Calculated properties

MACE-MPA-0 (machine-learned potential) run on Ag2 Ni1 Si1 Te4 [I-42m] finished: formation enthalpy = -0.08 eV/atom
rSCAN run on Mo1 Ni1 Ti2 [Fm-3m] (remark: doubtful: it includes the strain energy of another functional's geometry) finished: formation enthalpy = -0.29 eV/atom
PBEsol run on Sn2Cd6S7Se [P3m1] finished: formation enthalpy = -0.48 eV/atom
PBEsol run on Cd4 S2 Se1 Te1 [C2] finished: formation enthalpy = -0.53 eV/atom
PBEsol run on SrCaS2O8 [R-3] finished: formation enthalpy = -2.30 eV/atom
PBEsol run on Al1 Cu1 Hg1 Se3 [Cm] finished: formation enthalpy = -0.45 eV/atom
r2SCAN run on Hf1 Ni4 Zr1 [P-3m1] finished: formation enthalpy = -0.41 eV/atom
r2SCAN run on Pt7 Ti1 [P-6m2] finished: formation enthalpy = -0.41 eV/atom
PBEsol run on BaAuAl [Pnma] finished: formation enthalpy = -0.54 eV/atom
LDA run on S4 Se2 Sn2 Ti1 [C2/m] (remark: doubtful: it includes the strain energy of another functional's geometry) finished: formation enthalpy = -0.73 eV/atom
HSE06 run on Mg1 Pb3 S4 [Pmn21] finished: formation enthalpy = -0.73 eV/atom
vdW-DF-cx run on Br1 P1 Po1 [P3m1] finished: formation enthalpy = -0.30 eV/atom
PBEsol run on Ga1 Sb3 Te4 Y8 [R-3m] finished: formation enthalpy = -1.26 eV/atom
BLYP run on Cu5 Pt1 [P4/mmm] (remark: doubtful: it includes the strain energy of another functional's geometry) finished: formation enthalpy = 0.01 eV/atom
r2SCAN run on W4NbMo5 [P4/mmm] finished: formation enthalpy = -0.04 eV/atom
r²SCAN+D3(BJ) run on VMo3SSe7 [Pm] finished: formation enthalpy = -0.79 eV/atom
PBEsol run on As1 Cd1 P1 Sn1 [P1] finished: formation enthalpy = -0.06 eV/atom
MACE-MPA-0 (machine-learned potential) run on Ga10 La2 Ru1 [I4/mmm] finished: formation enthalpy = -0.49 eV/atom
TPSS run on Al1 Co3 Nb2 [P4/mmm] (remark: doubtful: it includes the strain energy of another functional's geometry) finished: formation enthalpy = -0.26 eV/atom
SevenNet-0 (machine-learned potential) run on Ba1 Ge1 Hg1 [P63/mmc] finished: formation enthalpy = -0.56 eV/atom
r²SCAN+rVV10 run on Sb4Te3 [R-3m] (remark: doubtful: it includes the strain energy of another functional's geometry) finished: formation enthalpy = -0.09 eV/atom
MACE-MPA-0 (machine-learned potential) run on Ag1 Cu1 O2 [P21/c] finished: formation enthalpy = -0.46 eV/atom
r2SCAN run on B2 Ce2 Ni1 Rh5 [I4/mmm] (remark: doubtful: it includes the strain energy of another functional's geometry) finished: formation enthalpy = -0.70 eV/atom
r²SCAN+D3(BJ) run on Hg1 K2 S1 Se3 Si1 [Cm] (remark: doubtful: it includes the strain energy of another functional's geometry) finished: formation enthalpy = -0.90 eV/atom